DFT results

Formula, Symmetry, Method, Remark, Result
Pb4Y3BiO14, R-3m, r2SCAN, -, formation energy from the elements -2.0 eV per atom
GeVI4, "C2/m, #12", r2SCAN+U+rVV10, -, distance between the nearest vanadium and iodine atoms 2.88 Å; distance between the nearest germanium and iodine atoms 2.98 Å
VSbO4, "Pnna, #52", r2SCAN, -, average QTAIM charge of V 2.32 e; average QTAIM charge of Sb 2.05 e; average QTAIM charge of O -1.09 e
NiBa4O6, "R-3c, #167", HSE06, -, calculated band gap 2.5 eV
HfLi2Cl6, "P-31c, #163", HSE06, -, calculated band gap 5.4 eV
V2NbSb, "Ama2, #40", r2SCAN, -, incompressibility 166 GPa
VF4, I4/mmm, r2SCAN+U+rVV10, -, effective mass of electrons 27.00 mₑ
Rh3AgZn4, P4/mmm, r2SCAN, -, incompressibility 161 GPa
Ti4CaO8, "C2/m, #12", HSE06, -, calculated band gap 1.1 eV
Tb4PmN5, "I4/m, #87", r2SCAN, -, energy spacing of the two uppermost valence bands 0.00 eV
Ba2Ga5Sn3, C2/c, r2SCAN, "metallic, and in good metals electrons carry most of the heat", K/μ 3.12; longitudinal acoustic velocity 3.30 km/s; transverse speed of sound 1.56 km/s; average speed of sound 1.76 km/s; Debye temperature 177 K; minimum lattice thermal conductivity κ_min 0.41 W m⁻¹ K⁻¹
CeAg2HgCl8, P2/m, r2SCAN+rVV10, -, average QTAIM charge of Ag 0.69 e; average QTAIM charge of Ce 2.19 e; average QTAIM charge of Hg 0.93 e; average QTAIM charge of Cl -0.56 e